Calculated properties

Within HSE06, Mn₂PSiY (I4mm) (remark: doubtful) is found to have a formation enthalpy of -0.67 eV atom⁻¹. Within PBEsol, In₂S₂Se (I4₁md) is found to have a formation enthalpy of -0.51 eV atom⁻¹. Within mBEEF, As₃B₄In₂N₃ (P3m1) is found to have a formation enthalpy of -0.11 eV atom⁻¹. As₃GaIn₄P₂ (I-4m2) was studied in r2SCAN, where its formation enthalpy equals -0.38 eV atom⁻¹. Within HSE06, Ag₇Si (silver silicide) (Fm-3m) is found to have a formation enthalpy of 0.11 eV atom⁻¹. Within PET-OMAD-S (machine-learned potential), Ag₂Ba₂S₂Se₃TeY₂ (Cm) is found to have a formation enthalpy of -1.57 eV atom⁻¹. Within r2SCAN, Lu2AuZn (Pm) is found to have a formation enthalpy of -0.65 eV atom⁻¹. AgLiCdSiS4 (I-4) was studied in AM05 (remark: doubtful: it includes the strain energy of another functional's geometry), where its formation enthalpy equals -0.67 eV atom⁻¹. Within PBEsol, V4FeNi (P4/mmm) is found to have a formation enthalpy of -0.08 eV atom⁻¹. MAX-phase CGeNb₂ was studied in MS0 (remark: doubtful: it includes the strain energy of another functional's geometry), where its formation enthalpy equals -0.55 eV atom⁻¹. Within PET-OMat-S (machine-learned potential), C₉Si (R3m) is found to have a formation enthalpy of 0.28 eV atom⁻¹. kesterite CdCu₂GeSe₄ was studied in LAK (remark: doubtful: it includes the strain energy of another functional's geometry), where its formation enthalpy equals -0.44 eV atom⁻¹. AuClCs₂I₂Rb₂ (P2/m) was studied in PBEsol, where its formation enthalpy equals -1.34 eV atom⁻¹. Within SevenNet-0 (machine-learned potential), NbGaF₆ (niobium gallium fluoride) (P312) (remark: doubtful: it relaxed to a cell whose proportions differ from the given one's by over 8%) is found to have a formation enthalpy of -2.66 eV atom⁻¹. Within r2SCAN+SOC, BeCl₆GeK₂ (R3) is found to have a formation enthalpy of -1.67 eV atom⁻¹. Within vdW-DF2, the Y-Hf-Ru-Ag compound YHfRuAg (P4mm) is found to have a formation enthalpy of -0.44 eV atom⁻¹. Within mBEEF, LaNaSSe (C2/m) is found to have a formation enthalpy of -2.02 eV atom⁻¹. Within r2SCAN+SOC, CHf₃N₃Ta (Immm) is found to have a formation enthalpy of -1.55 eV atom⁻¹. Within HSE06, MnPtBr₆ (manganese platinum bromide) (R-3) is found to have a formation enthalpy of -0.67 eV atom⁻¹. Within PBEsol, Br₂ClF₄INa₄ (Amm2) is found to have a formation enthalpy of -1.80 eV atom⁻¹. V₃P (vanadium phosphide) (Pm-3n) was studied in AM05, where its formation enthalpy equals -0.75 eV atom⁻¹. CuAlSi2O6 (R32) was studied in r2SCAN, where its formation enthalpy equals -2.26 eV atom⁻¹. Within SG4, Ga4In2PSb5 (P3m1) is found to have a formation enthalpy of -0.03 eV atom⁻¹. Within PET-OMat-S (machine-learned potential), CuInSe₂ (copper indium selenide) (P3m1) is found to have a formation enthalpy of -0.39 eV atom⁻¹. When CuInSe2 (I-42d) is measured, the formation enthalpy is -0.52 eV/atom.